Calculated properties

Co<sub>2</sub>NiSi<sub>6</sub> [Immm, #71]
functional: GGA-PBE
density of states within about 0.2 eV of the Fermi energy: 0.208 states/eV per atom

Nb<sub>6</sub>CN<sub>2</sub> [P-31m, #162]
functional: r²SCAN
calculated energy gap: 0.00 eV

TiNbCN [P4/mmm, #123], neutral vacancy on the N sublattice, 32-atom cell, chemical potentials of the pure elements
functional: GGA-PBEsol
remark: doubtful
defect formation enthalpy ΔH<sub>f</sub>: 2.69 eV

wurtzite AlN [P63mc], (10-10) surface, 10.8 Å film
functional: PBE0@PBE
VBM depth below vacuum: 6.94 eV
experiment: AlN (P63mc): ionisation energy = 9.5 eV (air-exposed epitaxial film, unchanged after sputter and anneal, synchrotron ARUPS)

L12 YIn<sub>3</sub>, (1 1 1) facet, 10.5 Å thick film
functional: WC
remark: doubtful: it includes the strain energy of another functional's geometry
surface energy: 0.81 J/m2

ordered ZrBr<sub>1.5</sub>Cl<sub>2.5</sub> [P1, #1]
functional: LDA
ΔH<sub>f</sub>: -2.00 eV/atom

ordered W<sub>0.5</sub>Mo<sub>0.5</sub>GeSi [C2/m, #12], (1 0 0) facet, 16.2 Å thick film
functional: GGA-PBE
mean nearest-neighbor separation: 2.626 angstrom
film thickness (nucleus to nucleus): 15.05 angstrom
shortest interatomic distance d<sub>min</sub>: 2.529 angstrom

gold diantimonide [Pa-3, #205]
functional: GGA-PBEsol
density of states within about 0.4 eV of the Fermi energy: 0.410 states/eV per atom

ordered Hf<sub>0.5</sub>Ti<sub>0.5</sub>N [P2/m, #10]
functional: PET-OMat-S (machine-learned potential)
bulk modulus: 253 GPa

wurtzite indium monoarsenide [P6<sub>3</sub>mc, #186], (11-20) facet, 4.4 Å thick film
functional: PBE+D3(BJ)
VBM depth below vacuum: 5.20 eV
experiment: InAs (F-43m): ionisation energy = 5.3 eV (photoemission threshold)

Mo2Fe [Fmmm], (001) surface, 12.9 Å film
functional: GGA-PBE
mean nearest-neighbor separation: 2.582 angstrom
film thickness (nucleus to nucleus): 10.52 angstrom
shortest interatomic distance d<sub>min</sub>: 2.566 angstrom

Cu2O [Pn-3m]
functional: HSEsol
calculated energy gap: 2.10 eV
experiment: band gap = 2.06 eV (cuprite)

ordered In<sub>0.6</sub>Al<sub>0.4</sub>As [R3m, #160], (11-20) facet, 4.2 Å thick film
functional: r2SCAN+rVV10
conduction band minimum below the vacuum level: 3.56 eV

tricopper phosphide [P-3c1, #165]
functional: RPBE
density of states within about 0.4 eV of the Fermi energy: 0.136 states/eV per atom

ZnCuAl<sub>4</sub>O<sub>8</sub> [F-43m, #216]
functional: GGA-PBEsol
calculated density: 4.569 g/cm^3
mean nearest-neighbor separation: 1.921 angstrom
unit-cell parameter a: 8.095 angstrom
mean separation ⟨d⟩ between copper and its 4 closest neighbors: 1.951 angstrom
mean separation ⟨d⟩ between zinc and its 4 closest neighbors: 1.948 angstrom

AgCuNiSn [Pmn2<sub>1</sub>, #31], (1 0 0) facet, 4.5 Å thick film
functional: GGA-PBE
electron work function: 4.26 eV

TiSi<sub>3</sub>O<sub>8</sub> [Immm, #71]
functional: GGA-PBEsol
calculated widest band gap in the vicinity of the Fermi level: 1.743 eV
calculated HOMO-LUMO gap: 1.743 eV

GeSn5N8 [Pm]
functional: r²SCAN
remark: doubtful: it includes the strain energy of another functional's geometry
ΔH<sub>f</sub>: 0.18 eV/atom

MgIn [Cmmm, #65], -2% biaxial epitaxial strain on (110), i.e. {100} referred to the cubic parent cell
functional: GGA-PBE
unit-cell parameter a: 4.516 angstrom
b-axis lattice constant: 4.725 angstrom
length of lattice vector c: 4.343 angstrom

W [Im-3m], (110) surface, 9.0 Å film
functional: GGA-PBE
mean nearest-neighbor separation: 2.695 angstrom
film thickness (nucleus to nucleus): 6.617 angstrom
shortest interatomic distance d<sub>min</sub>: 2.695 angstrom

Ti5C2N3 [C2/m], (100) surface, 17.5 Å film
functional: GGA-PBEsol
remark: doubtful: it includes the strain energy of another functional's geometry
surface energy: 4.32 J/m2

R8 germanium [R-3, #148], substitutional Si (site 1 of 2), 1-in-32 replacement
functional: rSCAN
remark: doubtful: it includes the strain energy of another functional's geometry
substitutional energy: 0.28 eV

ZrPI, Te on the I site in a sheet, dopant: Te, 11.1%
functional: r2SCAN+rVV10
remark: doubtful
electron work function: 6.63 eV

lanthanum monoselenide, film, in (001) orientation,, thickness ~9 Å, Sc replacing the outermost La atoms
functional: GGA-PBE
mean nearest-neighbor separation: 2.824 angstrom
thickness d from the bottommost to the topmost atom: 6.128 angstrom
distance from a substituent to the closest unsubstituted atom of the slab: 2.588 angstrom

Al<sub>2</sub>NP [P3m1, #156], (11-20) facet, 5.2 Å thick film
functional: HSE
conduction band minimum below the vacuum level: 3.60 eV

Ge<sub>2</sub>BiSbTe<sub>5</sub> [Cm, #8], (0 1 0) facet, 6.1 Å thick film
functional: GGA-PBEsol
conduction band minimum below the vacuum level: 3.82 eV

La3In4I [I4/mcm]
functional: MACE-MPA-0 (machine-learned potential)
cell volume per atom: 30.2 Å³/atom

Rh2O3 [R-3c], (0001) surface, 9.3 Å film
functional: r²SCAN
VBM depth below vacuum: 5.17 eV

Hf<sub>5</sub>ScFeSb<sub>2</sub> [Amm2, #38]
functional: GGA-PBE
density of states within about 0.4 eV of the Fermi energy: 0.808 states/eV per atom
enthalpy of mixing ΔH<sub>mix</sub> from the P-62m end members Sc<sub>6</sub>FeSb<sub>2</sub> and Hf<sub>6</sub>FeSb<sub>2</sub>: 32.77 meV/atom

Na<sub>2</sub>LiAlH<sub>6</sub> [Fm-3m, #225]
functional: mBJ
calculated widest band gap in the vicinity of the Fermi level: 5.250 eV
calculated HOMO-LUMO gap: 5.250 eV

YCI [C2/m], sheet, 2 layers
functional: PBE+D3(BJ)
mean nearest-neighbor separation: 2.245 angstrom
thickness d from the bottommost to the topmost atom: 17.35 angstrom
mean interlayer d-spacing: 10.39 angstrom

nickel, (0 0 1) facet, 7.0 Å thick film
functional: GGA-PBE
net magnetic moment μ: 0.67 Bohr magnetons per atom